{"formula": "PtSbSe (010) surface", "sg": "Pmn2_1", "case": "15.5 Å film", "xc": "HSEsol", "density of states N(E) averaged over approximately E_F ± 0.2 eV [states/eV per atom]": 0.377}
{"formula": "MgRu5Y6 (001) surface", "sg": "Immm", "case": "21.6 Å film", "xc": "DFT-PBEsol", "density of states N(E) averaged over approximately E_F ± 0.2 eV [states/eV per atom]": 0.734}
{"formula": "RuSi2Ti2", "case": "(100)-oriented film, about 9 Å thick (on the ordered crystal's own axes), with Ta for the outermost Ti", "xc": "DFT-r2SCAN", "density of states N(E) averaged over approximately E_F ± 0.2 eV [states/eV per atom]": 0.442}
{"formula": "HfSe6TiV", "sg": "Cm", "case": "2D sheet, 2 layers", "xc": "DFT-r2SCAN", "density of states N(E) averaged over approximately E_F ± 0.2 eV [states/eV per atom]": 0.347, "spin polarization P close to the Fermi level [%]": 68.33, "highest spin moment of any atom [Bohr magnetons]": 1.433}
{"formula": "NiPdSn (010) surface", "sg": "P2_1/m", "case": "9.4 Å film", "xc": "DFT-r2SCAN", "density of states N(E) averaged over approximately E_F ± 0.2 eV [states/eV per atom]": 0.545}
{"formula": "UPAs", "sg": "P4/nmm", "xc": "DFT-PBEsol", "density of states N(E) averaged over approximately E_F ± 0.2 eV [states/eV per atom]": 1.460, "spin polarization P close to the Fermi level [%]": 68.52, "highest spin moment of any atom [Bohr magnetons]": 1.203}
{"formula": "Hf2Ti3CN4", "sg": "I4mm", "xc": "rMS-RPBEl", "density of states N(E) averaged over approximately E_F ± 0.2 eV [states/eV per atom]": 0.368}
{"formula": "S3V2 (11-20) surface", "sg": "R-3c", "case": "5.6 Å film", "xc": "DFT-HSE06", "remark": "doubtful: a missing or small moment may come from starting with too little spin, or none", "density of states N(E) averaged over approximately E_F ± 0.2 eV [states/eV per atom]": 0.373}